Simulation summary

Mg3HgZnSe5 in R3m by GGA-PBEsol -> energy of formation -0.88 eV per atom
MgAl2Se4 in Ama2 by HSE -> energy of formation -1.11 eV per atom
Ca3 P1 Sb2 in P-62m by MACE-MPA-0 (machine-learned potential) -> energy of formation -0.96 eV per atom
C4 Hf1 Si3 in Amm2 by GFN1-xTB (tight binding) -> mean electron mass 0.63 electron masses
F6 I1 Tl1 in R-3m by HSEsol -> theoretical smallest direct gap 4.776 eV, median energy of the optical transitions 9.149 eV
cubic ZrCuF6 by GGA-PBEsol -> volume 16.1 Å³ per atom
Au2InBi in P4/mmm, -1.5% uniaxial strain along [100] by PBEsol+D3 -> density of states within about 0.2 eV of the Fermi level 0.439 states/eV per atom, mean Fermi velocity 9.825 10⁵ m/s
Pb1 Y1 Zn1 in P6_3/mmc by HISS -> density of states within about 0.4 eV of the Fermi level 0.120 states/eV per atom